{"compound": "ZnTe", "space_group": "F-43m", "system": "N–vacancy defect pair (N_Te–V_Te), charge +1, Cs symmetry, local vibrational mode: the 2nd highest of 6 found about its light atoms", "method": "r2SCAN", "remark": "the structure may be metastable in r2SCAN; further local modes may be missing", "KE(defect N)/KE(mode)": 0.92, "higher of the kinetic energy distribution (KED) fractions for the 2 zinc atoms 1.99 Å from the defect's nitrogen": 0.04, "mode KE fraction on one Zn at 1.99 Å from defect N (lower of 2 values)": 0.04, "tilt of the defect N atom's oscillation direction away from ⟨110⟩ [deg]": 0}
{"compound": "monoclinic HfO2", "space_group": "P2_1/c", "system": "Lu–Ta defect pair (Lu_Hf–Ta_Hf), charge -1, spin 1/2, about C1 symmetry, nucleus: O with 1 Ta at 2.03 Å and 2 Hf at 2.07 to 2.12 Å, 2.03 Å from the atom with the most spin", "method": "PBEsol on HSE06 geometries", "isotropic hyperfine parameter a for ¹⁷O [MHz]": 3.71, "A_dip(¹⁷O) (A∥ = A_iso + 2A_dip) [MHz]": -2.82, "¹⁷O quadrupolar coupling constant C_Q [MHz]": -1.49, "site spin magnetisation (Voronoi-cell integration) [electrons]": 0.035}
{"compound": "OH-terminated Si(111) (one OH per surface Si atom)", "system": "band of the symmetric Mo-O stretch of O bonded to Mo (one mode per cell) at the reacting site after the step O-H* + MoO2Cl2 → O-MoO2Cl* + HCl, 1.2 nm² per periodic cell", "method": "rev-vdW-DF2", "remark": "not checked against measurements; an idealized termination; the product may have lower forms", "IR intensity per cell with the field normal to the surface [km/mol]": 14}
{"compound": "a-In–Ga–Zn–O with cation ratio In:Ga:Zn = 1:1:2", "system": "In atom (bonded to 5 O at 2.04 to 2.25 Å), non-defective cell, melt-quench realization 8", "method": "LAK on r²SCAN geometries", "remark": "such values missed their lab check, which had only other elements; a learned potential made the glass", "nuclear quadrupole interaction constant C_Q(¹¹⁵In) [MHz]": 143}
{"compound": "a free-standing (001) film of 6 cation layers cut from polar orthorhombic (Pca21) ZrO2", "system": "polar axis c, 1×2 cell, with 1 × (OH⁻ added on the positive face and H⁺ added on the negative face) per 53 Å² cell", "method": "HSE06 on r²SCAN+rVV10 geometries", "remark": "not checked against measurements; includes the effect of the field from its faces' net charge; rough, as the bare film leaves this phase", "E(products) − E(reactants) per pair of charges put on the faces when the bare slab takes up H2O [eV]": 0.399}
{"compound": "the aqueous cleavage of the Si-N bond of Si(NH2)3-NH2 (a cluster model of silicon nitride) by H3PO4", "system": "2 further explicit waters, etchant at 1 mol/L, associative path", "method": "LC-ωPBE-D3(BJ)/SMD//B3LYP-D4", "remark": "this method missed its lab check", "G(reactant complex) − G(separated reactants) at 25 °C [kJ/mol]": -30.8, "ΔG_TS1 referenced to the separate reactants (Si–O bond making and H transfer, T = 25 °C) [kJ/mol]": -11.3, "ΔG of the adduct intermediate with respect to the separate reactants at 25 °C [kJ/mol]": -97.3, "ΔG‡(TS2) with respect to the separated reactants for Si–N bond scission at 25 °C [kJ/mol]": -44.8, "ΔG of the product complex vs. separated reactants (25 °C) [kJ/mol]": -142.9}
{"compound": "bare wurtzite ZnO(10-10)", "system": "ordered monolayer of the phosphonic acid C11H25O4P (R-PO(OH)2 → RPO3H* + H*, R = 11-hydroxyundecyl, H* on a surface anion), 2.39 molecules per nm², 2 per cell", "method": "BEEF-vdW on rev-vdW-DF2 geometries", "remark": "not checked against measurements; protons moved, so the layer isn't quite the equation's product", "per-molecule reaction energy ΔE_r (from the uncoated surface and gaseous reactant, ΔE_r < 0 favorable) [eV]": -3.63}
{"compound": "Ho-substituted polar orthorhombic Hf0.5Zr0.5O2 with Ho on 12.5% of cation sites and 3.12% of the O sites vacant to compensate it", "system": "zero stress, single Hf14Zr14Ho4O62 SQS, single domain, axis 1 ∥ long axis, axis 3 ∥ P (fluorite reference)", "method": "r²SCAN+rVV10", "remark": "not checked against measurements", "piezoelectric coefficient e31 [C m⁻²]": 0.03, "piezoelectric coefficient e32 [C m⁻²]": -1.14, "piezoelectric coefficient e15 [C m⁻²]": 0.23, "piezoelectric coefficient e24 [C m⁻²]": 0.75}
{"compound": "amorphous In-Ga-Zn oxide (In:Ga:Zn = 2:1:2)", "system": "O atom (bonded to 2 In and 2 Zn; 3.54 Å from the defect) at an O vacancy with one H 2.2 Å away (charge -1; as H on metal; the missing O was bonded to 3 In and 1 Ga; the metals nearest to the vacant site are Ga at 1.6 Å, In at 2.2 Å, In at 2.5 Å, In at 2.5 Å and Ga at 3.4 Å)", "method": "r2SCAN", "remark": "such values missed their lab check; a learned potential made the glass; it may ionize in a larger cell; metals trap two of the electrons, and in HSE06 such forms are almost never as stable as charge +1; the sign means little, as η is near 1", "C_Q(¹⁷O) [MHz]": 2.29, "quadrupole asymmetry parameter η": 0.96}
{"compound": "α-Al2O3", "space_group": "R-3c", "system": "La on Al's site next to interstitial O, charge -2, atom: O with 4 Al at 1.86 to 1.90 Å and 4 O at 2.19 to 2.40 Å, part of the defect", "method": "r2SCAN", "net Bader charge on O in the ground state [e]": -1.66, "Bader charge difference Δq of O (defective minus pristine crystal) [e]": 0.01}
{"compound": "rutile GeO2", "system": "Sc-for-Ge substitution (Sc_Ge), charge 0, spin 1/2, about Cs symmetry, nucleus: Ge with 6 O at 1.83 to 1.97 Å, 1.97 Å from the atom with the most spin", "method": "HSE06", "remark": "the isotropic part lacks core polarization", "smallest-magnitude principal value of the ⁷³Ge hyperfine tensor [MHz]": 6.16, "intermediate-magnitude principal value of the ⁷³Ge hyperfine tensor [MHz]": 6.37, "principal component of A(⁷³Ge) with the largest absolute value [MHz]": 6.78}
{"compound": "Al3Ni", "space_group": "Pnma", "system": "rearranged defect that replaces one Al with N", "method": "PBEsol + defect scattering theory", "remark": "not checked against measurements", "isotropic average of the dilute-limit defect resistivity per at.% [μΩ cm per at.%]": 51.2}
{"compound": "ferroelectric TaLiO3", "system": "Fe-for-Ta substitution (Fe_Ta)", "method": "r²SCAN with HSE06 band edges", "remark": "this method missed its lab check on levels", "zero-phonon line energy E_ZPL for capture of an electron by the defect with charge 0 [eV]": 3.29, "reorganization energy for electron capture by the q = 0 defect [eV]": 1.18, "mean phonon energy ħω for electron capture at q = 0 [meV]": 80, "lower-bound Huang-Rhys factor for capture of an electron by the defect with charge 0": 14.7, "classical ΔE_b for nonradiative electron capture at charge 0 [eV]": 0.94, "emission bandwidth at room temperature for electron capture by a center of charge 0 [eV]": 0.76}
{"compound": "amorphous SiO2 with 2.1 OSiMe3 and 2.1 OH per nm²", "system": "Hf atom (in C4H13HfO4; bonded to 4 O, and to 2 O of the surface) of reacted Hf(OMe)4 (turned into C4H13HfO4 (with H from the slab, on O)), coverage 0.69 per nm²", "method": "r²SCAN ΔSCF on r²SCAN+rVV10 geometries", "remark": "not checked against measurements; one small patch, and a learned potential made the glass; the surface is metastable, as it has a lower form; other products may be lower; less sure for a transition metal in a compound", "core-level Hf 4f7/2 binding-energy shift relative to Hf bonded to 4 O in gaseous Hf(OMe)4 [eV]": -0.74, "initial-state part of the Hf 4f7/2 shift (relative to Hf bonded to 4 O in gaseous Hf(OMe)4) [eV]": 0.08, "final-state (screening) part of the Hf 4f7/2 shift (relative to Hf bonded to 4 O in gaseous Hf(OMe)4) [eV]": -0.82}
{"compound": "aqueous cleavage of the Si-O bond of Si(OH)3-OGe(OH)3 (a cluster model of SiGe's oxide) by HO2⁻ (keeping its O-O bond)", "system": "3 extra explicit H2O, [etchant] = 1 M, associative pathway", "method": "PBE0-D3(BJ)/SMD//B3LYP-D4", "remark": "this method missed its lab check", "G(reactant complex) − G(separated reactants) at 25 °C [kJ/mol]": -25.1, "Gibbs free energy change at 25 °C from the separated reactants to transition state 1 (Si-O bond-forming step) [kJ/mol]": 17.8, "ΔG of the adduct intermediate with respect to the separate reactants at 25 °C [kJ/mol]": 2.7, "ΔG‡(TS2) with respect to the separated reactants for Si–O bond scission at 25 °C [kJ/mol]": 33.9, "ΔG of the product complex vs. separated reactants (25 °C) [kJ/mol]": -10.6}
{"compound": "Rh", "space_group": "Fm-3m", "system": "interstitial C paired with interstitial O, 108-site cell, d(C–O) = 3.33 Å, 1 host neighbor in common, CN(C–Rh) = 6, CN(O–Rh) = 4", "method": "r2SCAN", "remark": "not checked against measurements; may not be converged with the cell's size", "E_bind (> 0 attractive, < 0 repulsive) [eV]": -0.160}